UNSe (P4/nmm); PBE; largest site-resolved magnetic moment 0.92 μ_B; Js 0.23 T; spin polarization ratio at the Fermi energy (absolute value) 99 %; ferromagnetic stabilization energy relative to the lowest competing magnetic order 7 meV per magnetic atom
CeIr4B4 (P42/n); PBE; largest site-resolved magnetic moment 0.51 μ_B; Js 0.00 T; spin polarization ratio at the Fermi energy (absolute value) 0.0 %; ferromagnetic stabilization energy relative to the lowest competing magnetic order -1 meV per magnetic atom
Tl7Ni2F11 (I4/mmm); r2SCAN+U; largest site-resolved magnetic moment 1.73 μ_B; Js 0.00 T; ferromagnetic stabilization energy relative to the lowest competing magnetic order -58 meV per magnetic atom
Be5Co4V (P4/mmm, #123); r2SCAN; largest site-resolved magnetic moment 0.76 μ_B; Js 0.19 T; spin polarization ratio at the Fermi energy (absolute value) 47 %; ferromagnetic stabilization energy relative to the lowest competing magnetic order 0.0 meV per magnetic atom
PtNiCa2 (Fm-3m, #225); r2SCAN; largest site-resolved magnetic moment 0.49 μ_B; Js 0.00 T; spin polarization ratio at the Fermi energy (absolute value) 0.0 %; ferromagnetic stabilization energy relative to the lowest competing magnetic order 0.0 meV per magnetic atom
NiCsAs (Pnma, #62); r2SCAN; largest site-resolved magnetic moment 0.41 μ_B; Js 0.00 T; spin polarization ratio at the Fermi energy (absolute value) 0.0 %; ferromagnetic stabilization energy relative to the lowest competing magnetic order -1 meV per magnetic atom
EuCuBeSi2 (I-4m2); PBE; largest site-resolved magnetic moment 6.60 μ_B; Js 0.99 T; spin polarization ratio at the Fermi energy (absolute value) 62 %; ferromagnetic stabilization energy relative to the lowest competing magnetic order 2 meV per magnetic atom
NbMo3O8 (P1); r2SCAN (remark: the magnetic order is undecided); largest site-resolved magnetic moment 0.29 μ_B; Js 0.06 T; spin polarization ratio at the Fermi energy (absolute value) 7 %
MoFeI4Cl (C2/m, #12); r2SCAN+U+rVV10; largest site-resolved magnetic moment 3.61 μ_B; Js 0.00 T; ferromagnetic stabilization energy relative to the lowest competing magnetic order -8 meV per magnetic atom
LiMnCl3 (P1); r2SCAN; largest site-resolved magnetic moment 4.42 μ_B; Js 0.28 T; ferromagnetic stabilization energy relative to the lowest competing magnetic order -27 meV per magnetic atom
Cu2KF7 (Immm, #71); r2SCAN; largest site-resolved magnetic moment 1.10 μ_B; Js 0.00 T; ferromagnetic stabilization energy relative to the lowest competing magnetic order -312 meV per magnetic atom
V2Hf5O13 (C2/m, #12); PBE; largest site-resolved magnetic moment 1.39 μ_B; Js 0.00 T; ferromagnetic stabilization energy relative to the lowest competing magnetic order -14 meV per magnetic atom
MnMgLi2N2 (P4/nmm, #129); r2SCAN; largest site-resolved magnetic moment 3.45 μ_B; Js 0.00 T; ferromagnetic stabilization energy relative to the lowest competing magnetic order -991 meV per magnetic atom
FeCaO2 (P-421m, #113); r2SCAN; largest site-resolved magnetic moment 3.23 μ_B; Js 0.00 T; ferromagnetic stabilization energy relative to the lowest competing magnetic order -102 meV per magnetic atom
Cs2ZnCo2S4 (P42/nnm); r2SCAN; largest site-resolved magnetic moment 2.29 μ_B; Js 0.00 T; ferromagnetic stabilization energy relative to the lowest competing magnetic order -97 meV per magnetic atom
Rb2CuFeCl6 (R-3m); r2SCAN+rVV10; largest site-resolved magnetic moment 3.88 μ_B; Js 0.00 T; ferromagnetic stabilization energy relative to the lowest competing magnetic order -21 meV per magnetic atom